Task: estimate the r2SCAN+rVV10 with HSE06 band edges result for BaZrO₃(110) (Pm3̄m)/BaTiO₃(100) (P4mm).
Answer: valence offset (film less substrate) 0.0925 eV and conduction offset (film less substrate) 1.49 eV

Task: estimate the r2SCAN+rVV10 with HSE06 band edges result for KCl(100) (Fm3̄m)/Na₃OCl(100) (Pm3̄m).
Answer: valence offset (film less substrate) -2.49 eV and conduction offset (film less substrate) 0.446 eV

Task: estimate the r2SCAN+rVV10 with HSE06 band edges result for KMgF₃(100) (Pm3̄m)/BaSrTi₂O₆(110) (I4mm) [perovskite (100)].
Answer: valence offset (film less substrate) -3.91 eV and conduction offset (film less substrate) 2.59 eV

Q: What does r2SCAN+rVV10 with HSE06 band edges give for GaS(0001) (P6₃/mmc)/HfO₂(111) (Fm3̄m), coincidence cell 2?
A: The valence offset (film less substrate) is 1.72 eV and the conduction offset (film less substrate) is -1.44 eV.

Task: estimate the r2SCAN+rVV10 with HSE06 band edges result for Mg₂Si(110) (Fm3̄m)/RbTbSe₂(101̄4) (R3̄m) (remark: 4f levels left out).
Answer: valence offset (film less substrate) 1.96 eV and conduction offset (film less substrate) -0.0365 eV

Task: estimate the r2SCAN+rVV10 with HSE06 band edges result for CdCl₂(0001) (R3̄m)/Pr₂O₃(0001) (P3̄m1), coincidence cell 2 (remark: 4f levels left out).
Answer: valence offset (film less substrate) -2.18 eV and conduction offset (film less substrate) -2.52 eV

Task: estimate the r2SCAN+rVV10 with HSE06 band edges result for LiF(100) (Fm3̄m)/Cu₃NbSe₄(100) (P4̄3m).
Answer: valence offset (film less substrate) -4.56 eV and conduction offset (film less substrate) 5.14 eV

Task: estimate the r2SCAN+rVV10 with HSE06 band edges result for MgO(100) (Fm3̄m)/Cu₂CdGeTe₄(001) (I4̄2m), coincidence cell 2.
Answer: valence offset (film less substrate) -2.74 eV and conduction offset (film less substrate) 3.43 eV

Q: What does r2SCAN+rVV10 with HSE06 band edges give for Fm-3m BaF2(111) on Cmcm CsCuO(010), fit 4?
A: The valence offset (film less substrate) is -5.14 eV and the conduction offset (film less substrate) is 1.51 eV.

Q: What does r2SCAN+rVV10 with HSE06 band edges give for NaCl(100) (Fm3̄m)/Sm₂O₂Te(101) (I4/mmm), coincidence cell 3 (remark: 4f levels left out)?
A: The valence offset (film less substrate) is -3.56 eV and the conduction offset (film less substrate) is 1.10 eV.

Q: What does r2SCAN+rVV10 with HSE06 band edges give for P4/nmm BiOI(001) on Pm-3m BaSnO3(100), fit 3?
A: The valence offset (film less substrate) is -0.338 eV and the conduction offset (film less substrate) is -0.911 eV.

Q: What does r2SCAN+rVV10 with HSE06 band edges give for Fm-3m NaCl(100) on I-42d CuGaS2(110), fit 2?
A: The valence offset (film less substrate) is -2.90 eV and the conduction offset (film less substrate) is 1.60 eV.